DFT results

According to DFT (r2SCAN), the V_Pb⁰ defect (site 4 of 4) in orthorhombic Pb6Se5Te (space group Pmmm) (24 atoms/cell) has an average outward breathing displacement of the defect's nearest neighbours of 0.068 angstrom and a largest atomic shift in the host crystal of 0.124 angstrom.
According to DFT (r2SCAN), the Si_Te⁰ defect in monoclinic BaAg2SiSe2Te2 (space group C2) (32 atoms/cell) has an average outward breathing displacement of the defect's nearest neighbours of -0.356 angstrom and a largest atomic shift in the host crystal of 1.156 angstrom.
According to DFT (r2SCAN), the V_Au⁰ defect (site 3 of 3) in tetragonal La2Au4InGa3 intermetallic (space group P-4m2) (30 atoms/cell) has an average outward breathing displacement of the defect's nearest neighbours of -0.208 angstrom and a largest atomic shift in the host crystal of 0.482 angstrom.
At the DFT (r2SCAN) level, the Zn_Ni⁰ defect in tetragonal nickel zinc arsenide NiZnAs (space group P4/nmm) (24 atoms/cell) shows an average outward breathing displacement of the defect's nearest neighbours of 0.036 angstrom and a largest atomic shift in the host crystal of 0.103 angstrom.
According to DFT (r2SCAN), the V_Ga⁰ defect (next to 2 Ga and 10 Sc) in orthorhombic ordered Sc3.5Ga1.5N (space group Cmmm) (24 atoms/cell) has an average outward breathing displacement of the defect's nearest neighbours of -0.042 angstrom and a largest atomic shift in the host crystal of 0.756 angstrom.
At the DFT (r2SCAN) level, the Ti_Hf⁰ defect (site 2 of 2) in tetragonal ordered Hf0.75Ti0.25N (space group P4/mmm) (32 atoms/cell) shows an average outward breathing displacement of the defect's nearest neighbours of -0.010 angstrom and a largest atomic shift in the host crystal of 0.025 angstrom.
According to DFT (r2SCAN), the V_O⁰ defect (site 2 of 3) in monoclinic BaGaP2O8 (space group C2/m) (36 atoms/cell) has an average outward breathing displacement of the defect's nearest neighbours of 0.941 angstrom and a largest atomic shift in the host crystal of 1.109 angstrom.
At the DFT (r2SCAN) level, the Sn_Ge⁰ defect (site 5 of 6) in trigonal ordered Sn0.4375Ge0.375Si0.1875 (space group P3m1) (48 atoms/cell) shows an average outward breathing displacement of the defect's nearest neighbours of 0.139 angstrom and a largest atomic shift in the host crystal of 0.162 angstrom.
At the DFT (r2SCAN) level, the Sb_In⁰ defect (next to 3 P and 1 Sb) in orthorhombic In5AlP4Sb2 (space group Pmm2) (24 atoms/cell) shows an average outward breathing displacement of the defect's nearest neighbours of 0.096 angstrom and a largest atomic shift in the host crystal of 0.278 angstrom.
According to DFT (r2SCAN), the V_As⁰ defect (site 2 of 7) in triclinic indium gallium arsenide In4Ga3As7 (space group P1) (28 atoms/cell) has an average outward breathing displacement of the defect's nearest neighbours of -0.142 angstrom and a largest atomic shift in the host crystal of 0.888 angstrom.
At the DFT (r2SCAN) level, the V_Ta⁰ defect (site 2 of 2) in rhombohedral titanium tantalum niobium carbide TiTa2Nb3C3 (space group R3) (36 atoms/cell) shows an average outward breathing displacement of the defect's nearest neighbours of 0.070 angstrom and a largest atomic shift in the host crystal of 0.094 angstrom.
According to DFT (r2SCAN), a neutral Na-on-Hg antisite in NaHgF3 (space group R3c) (40-atom cell) has an average outward breathing displacement of the defect's nearest neighbours of 0.001 angstrom and a largest atomic shift in the host crystal of 0.241 angstrom.
According to DFT (PBEsol), the In_Te⁰ defect in orthorhombic In2STe2 (space group Fdd2) (30 atoms/cell) has an average outward breathing displacement of the defect's nearest neighbours of -0.157 angstrom and a largest atomic shift in the host crystal of 0.727 angstrom.
According to DFT (r2SCAN), the V_N⁰ defect (next to 1 Cu) in tetragonal lanthanum copper nitride La3CuN3 (space group P4/mmm) (28 atoms/cell) has an average outward breathing displacement of the defect's nearest neighbours of -0.048 angstrom and a largest atomic shift in the host crystal of 0.089 angstrom.
According to DFT (r2SCAN), the V_Ni⁰ defect (site 2 of 2) in hexagonal platinum nickel germanide PtNi6Ge (space group P-6m2) (24 atoms/cell) has an average outward breathing displacement of the defect's nearest neighbours of -0.028 angstrom and a largest atomic shift in the host crystal of 0.074 angstrom.
At the DFT (PBEsol) level, the V_Ge⁰ defect (site 1 of 3) in monoclinic ordered Sn0.5Ge0.5 (space group P21) (24 atoms/cell) shows an average outward breathing displacement of the defect's nearest neighbours of -0.162 angstrom and a largest atomic shift in the host crystal of 0.949 angstrom.